amorphous 2:1:3 indium-gallium-zinc oxide, metal atom (of those within 4 Å) whose 1s level changes most at interstitial H (charge +1)
functional: LAK ΔSCF on r2SCAN geometries
remark: not checked against measurements; a learned potential made the glass; some sites include a lasting rearrangement of the glass
scatter (1σ) of the core-level Ga 2p binding-energy shift (over 4 sites where that is Ga): 0.23 eV
scatter (1σ) of the core-level In 3d binding-energy shift (over 12 sites where that is In): 0.34 eV

Ga2O3 in the amorphous phase, metal atom (of those within 4 Å) whose 1s level changes most at interstitial H (charge +1)
functional: r2SCAN ΔSCF
remark: not checked against measurements; a learned potential made the glass; some sites include a lasting rearrangement of the glass
scatter (1σ) of the core-level Ga 2p binding-energy shift (over 31 sites where that is Ga): 0.31 eV

amorphous 2:1:2 indium-gallium-zinc oxide, nearest metal to an H on metal at interstitial H (charge -1)
functional: HSE06 ΔSCF on r2SCAN geometries
remark: not checked against measurements; a learned potential made the glass; some sites include a lasting rearrangement of the glass; most sites probably have a lower form
scatter (1σ) of the core-level Ga 2p binding-energy shift (over 5 sites where that is Ga): 0.18 eV
scatter (1σ) of the core-level Zn 2p binding-energy shift (over 16 sites where that is Zn): 0.33 eV

amorphous 1:1:4 indium-gallium-zinc oxide, metal with a share of the trapped electrons at interstitial H (charge -1; with two electrons trapped on metals)
functional: HSE06 ΔSCF on r2SCAN geometries
remark: not checked against measurements; a learned potential made the glass; most sites may ionize in a larger cell; some sites aren't minima in HSE06; some sites include a lasting rearrangement of the glass; most sites are probably less stable than at charge +1
scatter (1σ) of the core-level Ga 2p binding-energy shift (over 5 sites where that is Ga): 0.50 eV